First-principles data

bcc tantalum (r2SCAN structure) was studied in LAK + Boltzmann transport with a constant mean free path (remark: not checked against measurements), where its orbital magnetoresistance with the field perpendicular to the current (three-axis average, field × mean free path = 100 T nm) equals 0.15 %, its orbital magnetoresistance with the field perpendicular to the current (three-axis average, field × mean free path = 1000 T nm) equals 9.4 %, its orbital contribution to the longitudinal magnetoresistance at Bλ = 100 T nm, averaged over x, y and z equals 0.062 % and its orbital contribution to the longitudinal magnetoresistance at Bλ = 1000 T nm, averaged over x, y and z equals 2.4 %.
Sb on W's site in W (space group Im-3m) was studied in PBEsol + defect scattering theory (remark: spin-orbit coupling would change it), where its residual resistivity increase per at.% of defects, dilute limit equals 7.75 μΩ cm per at.%.
Within one-shot HSE06 on r2SCAN+rVV10 orbitals and geometries, a Pca2_1 HfO$_{2}$ (111) slab in vacuum (5 cation layers) (polar axis c, with 2 H2O taken up on each face per 45 Å² cell) (remark: not checked against measurements; sensitive to the arrangement of H) is found to have a shift in bulk-based ionization potential from the bare-slab value (averaged over both surfaces) of -0.16 eV.
Within LDA, rutile TiO$_{2}$ with 2 Ga_Ti and 1 V_O per 16-f.u. cell (lowest arrangement found, stress-free, space group Cm, the ideal rutile cell's axes a ≤ b, single domain at 0 K and fixed strain) (remark: the same calculation in r2SCAN+rVV10 missed its lab check; functionals disagree on how polar it is; the cell is polar, so this may be a frozen ferroelectric's response; undoped rutile TiO2 comes out much too soft) is found to have a lowest principal value of the static dielectric constant κ of 81.0, a median eigenvalue of the static permittivity tensor ε$_{s}$ of 143 and a highest principal value of the static permittivity tensor of 348.
Within rev-vdW-DF2//r2SCAN+rVV10, the reaction Ru(tmm)(CO)3 → Ru(tmm)(CO)2* + CO (Ru(tmm)(CO)3 = tricarbonyl(trimethylenemethane)ruthenium) at a full inhibitor layer of bis(dimethylamino)dimethylsilane (bound by SiMe2(NMe2)2 + H* → SiC4H12N* + C2H7N; 2.3 per nm²) on hydroxylated monoclinic ZrO2(-111), with 4.5 bridging OH per nm² (1.33 nm² cell) (remark: not checked against measurements; from a constrained structure, not a true saddle; the reference layer relaxed to a lower form) is found to have a ΔE‡ relative to the separated reactants of 5.63 eV, a ΔE‡ (from the adsorbed state) of 5.95 eV and a change in transition-state energy on inhibition, inhibited minus uninhibited, most favourable site on each surface of 4.70 eV.
Within B2GP-PLYP-D3(BJ)//ωB97X-D3(BJ), the reaction SiCl$_{2}$Br$_{2}$(g) + e⁻ → SiClBr$_{2}$⁺(g) + Cl⁻(g) + e⁻ (remark: not checked against measurements) is found to have a thermodynamic energy threshold E$_{thr}$ at 0 K of 8.61 eV.
Within ωB97M-V//ωB97X-D3(BJ), the gas-phase EI fragmentation NiHF + e⁻ → [NiH]⁺ + F + 2e⁻ (remark: not checked against measurements) is found to have a thermodynamic energy threshold E$_{thr}$ at 0 K of 12.86 eV.
gaseous TaCl4(NHMe) (name: tetrachloro(methylamido)tantalum) was studied in ωB97M-V//ωB97X-D3(BJ), where its positive-ion energy change on relaxing from the neutral's geometry equals -1.18 eV and its energy of the optimised anion relative to the vertically formed anion equals -0.27 eV.